Simulation summary

InGaZnO<sub>4</sub> in the amorphous phase, Zn atom (with a share of the trapped electrons; neighbours O at 1.99, 2.02 and 2.03 Å; nearest metal In at 2.55 Å; 5.51 Å from the defect) at interstitial H (charge -1; as a hydroxyl; nearest metals Zn at 2.5 Å, Ga at 2.6 Å, Ga at 2.6 Å, Zn at 2.7 Å and In at 3.0 Å) / HSE06 ΔSCF on r2SCAN geometries (remark: not checked against measurements; a learned potential made the glass; it may ionize in a larger cell; metals trap two of the electrons, and in HSE06 such forms are almost never as stable as charge +1; includes a lasting rearrangement of the glass; without the cell's charged background, about 0.2 eV higher per unit of positive charge) / core-level Zn 2p binding-energy shift (relative to its element's mean in the defect-free film): -0.10 eV